Calculated properties

monoclinic ZrO2 (space group P21/c), F on O's site next to Y on Zr's site, charge -1, spin 1/2, on the O site with 3 Zr at a mean 2.09 Å, about C1 symmetry, nucleus: Zr with 7 O at 2.06 to 2.25 Å, 3.4 Å from the atom with the most spin
functional: PBEsol on HSE06 geometries
remark: hardly checked against measurements for such a metal; the orbital term is left out, and may be large; the isotropic part lacks core polarization
⁹¹Zr dipolar hyperfine term T (A∥ = a<sub>iso</sub> + 2T): 1.60 MHz